With r²SCAN+rVV10, we obtain for r-BN [R3m] (+1% biaxial strain in the (0001) plane) a unit cell dimension a of 2.527 Å, a cell parameter along the c axis of 9.686 Å, a ρ_calc of 2.308 g/cm3, a mean distance to the closest neighbouring atom of 1.459 Å, a shortest bond length from B to its first coordination sphere of 1.459 Å and a maximum first-shell bond length around boron of 1.459 Å. Experimentally, unstrained BN (r-BN, R3m) has a = 2.504, c = 10.01 Å. Experimentally, unstrained BN (rhombohedral, R3m) has a density of 2.25 g/cm³.

With optPBE-vdW, we obtain for CsNaOsO4 [I-4] (on the lattice of RbNaOsO4) a lowest ω_opt(Γ) (< 0 if imaginary) of 74.52 cm⁻¹.

With DFT (r2SCAN), we obtain for Ba2Cu2Cd2S5 [C2/m] an ε(0) of 14.5.

With DFT (PBEsol), we obtain for ilmenite NiTiO3 [R-3] (+4.5% uniaxial strain along [1-100]) (remark: not the ground state) a highest spin magnetic moment among all atomic sites of 1.508 Bohr magnetons, a strain energy Es of 13.25 meV per atom and a uniaxial stress (tension positive) of 9.710 GPa. In the lab, unstrained NiTiO3 (ilmenite, R-3) shows an ordered moment of 2.25 μB (for Ni).

With DFT (r2SCAN), we obtain for Co2AlSi2 [P-3m1] (+3% biaxial strain in the (0001) plane, other dimensions held) a computed bandgap energy of 0.00 eV.

Calculations on HfIr2B2 [I4/mmm] with RPA@r²SCAN yield a ΔHf of -0.66 eV/atom.

Calculations on LaIrAl5 [P4/mmm] with PET-OMAD-S (machine-learned potential) yield a compression modulus of 96 GPa.

With DFT (PBEsol), we obtain for V3Mo3Al2C4 [P-3m1] (on the lattice of Ta3Mo3Al2C4) a computed bandgap energy of 0.00 eV.